{"compound": "tetragonal MoSbBi", "space_group": "No. 139", "system": "at p = 2 GPa", "method": "rVV10", "lowest optical phonon frequency at Γ (imaginary shown as negative) [cm⁻¹]": 15.70}
{"compound": "orthorhombic Cd2Sn2SSe3", "space_group": "No. 25", "method": "GGA-PBEsol", "lowest optical phonon frequency at Γ (imaginary shown as negative) [cm⁻¹]": -56.00}